Task: estimate the DFT-PBE result for a thin (001)-oriented layer of Sr2MnO4 (thickness ~12 Å, Ca replacing the outermost Sr atoms).
Answer: largest atomic spin magnetic moment 2.617 μ_B

Task: estimate the DFT-PBEsol result for a Fe_Ga center (site 1 of 2) in Ga2AlP3 (P3m1) (substituted fraction x = 1/8).
Answer: largest atomic spin magnetic moment 2.431 μ_B

Q: What does DFT-PBE give for a neutral H_i center in K2NaCl3 (P-3m1) (24-atom simulation cell) (remark: doubtful)?
A: The largest atomic spin magnetic moment is 0.236 μ_B.

Q: What does DFT-PBEsol give for a neutral Zn_S center in zinc-blende ZnS (32-atom simulation cell)?
A: The largest atomic spin magnetic moment is 0.255 μ_B.